Relaxed structures from a DFT study of the aqueous cleavage of the Si-Si bond of Si(SiH3)F2-SiH3 (a cluster model of silicon) by F⁻; 1 further explicit water

They can include metastable forms and fragments. Learned potentials proposed many of the starting structures.

The reactants' complex (3 F, 8 H, 1 O and 3 Si atoms, charge -1, singlet), relaxed in B3LYP-D4 in a continuum of water:
15
pbc="F F F"
F 2.361 -0.588 -1.424
Si 1.031 -0.098 -0.618
F 1.58 0.099 0.906
Si -0.512 -1.88 -0.645
Si 0.426 2.018 -1.46
F -1.989 1.091 2.036
O -0.542 -0.72 2.957
H -0.653 -2.33 -2.053
H -1.823 -1.41 -0.138
H 0.001 -2.992 0.192
H 0.045 1.863 -2.886
H 1.586 2.938 -1.342
H -0.725 2.542 -0.685
H 0.34 -0.562 2.592
H -1.125 0.029 2.568

The products' complex (3 F, 8 H, 1 O and 3 Si atoms, charge -1, singlet), relaxed in B3LYP-D4 in a continuum of water:
15
pbc="F F F"
F -0.139 -2.768 1.89
Si -0.128 -1.385 0.979
F -1.273 -2.093 -0.088
Si 1.474 -1.172 -0.727
Si -0.887 2.263 -0.852
F 1.046 -0.707 2.081
O -1.265 -0.235 1.421
H 2.594 -2.132 -0.491
H 2.088 0.186 -0.745
H 0.966 -1.44 -2.101
H -0.687 3.361 -1.832
H 0.171 2.341 0.182
H -2.222 2.416 -0.225
H -0.929 0.399 2.071
H -0.808 0.965 -1.563

An intermediate (3 F, 8 H, 1 O and 3 Si atoms, charge -1, singlet), relaxed in B3LYP-D4 in a continuum of water:
15
pbc="F F F"
F 0.272 1.406 2.25
Si 0.618 0.22 1.033
F 1.983 -0.242 1.857
Si -1.348 -1.007 1.451
Si 0.889 1.825 -0.67
F 1.023 -1.029 -0.206
O -0.27 -1.6 -2.541
H -2.236 -0.964 0.253
H -2.153 -0.517 2.605
H -1.042 -2.446 1.7
H 0.78 3.239 -0.214
H -0.149 1.625 -1.723
H 2.21 1.674 -1.344
H -0.763 -0.793 -2.751
H 0.186 -1.391 -1.699

An intermediate (3 F, 8 H, 1 O and 3 Si atoms, charge -1, singlet), relaxed in B3LYP-D4 in a continuum of water:
15
pbc="F F F"
F -1.996 2.167 -2.392
Si -1.158 1.262 -1.347
F 0.279 1.177 -2.057
Si -2.294 -0.732 -0.954
Si 1.293 -0.87 0.765
F -0.994 2.255 -0.095
O 3.794 0.762 2.375
H -2.572 -0.835 0.495
H -3.575 -0.68 -1.708
H -1.467 -1.855 -1.444
H 0.496 -2.012 1.396
H 1.527 -1.559 -0.578
H 0.061 -0.074 0.313
H 3.559 0.717 3.315
H 3.048 0.277 1.915
